| formula | symmetry | functional | remark | result |
|---|---|---|---|---|
| tetragonal Ce2In8Pd | P4/mmm | DFT (PBE) | - | formation energy per atom -0.43 eV/atom |
| hexagonal AgClCs2Te | P-6m2 | r2SCAN meta-GGA | - | magnetization M 0.00 μB per atom |
| YHgTl | P-3m1 | r2SCAN meta-GGA | - | bulk modulus B 65 GPa |
| Sr7V2H2O9 | Immm | r2SCAN meta-GGA | - | atomic volume 14.3 A^3/atom |
| hexagonal S2SnTa | P63/mmc | DFT (PBE) | - | magnetization M 0.00 μB per atom |
| Rb2CeCl6 | Fm-3m | DFT (PBE) | - | atomic volume 34.1 A^3/atom |
| cubic O6SiSr2Zr | Fm-3m | r2SCAN meta-GGA | - | density 5.54 g cm⁻³; energy relative to competing phases 76 meV/atom; cohesion energy 6.46 eV/atom |
| EuTaO2N | P4/mbm | r2SCAN meta-GGA | the magnetic order is undecided | max. atomic moment 6.60 μB; saturation magnetization 0.00 T; absolute DOS spin polarization at EF 0.0 %; energy advantage of parallel spin alignment over the best alternative arrangement -1 meV per magnetic atom |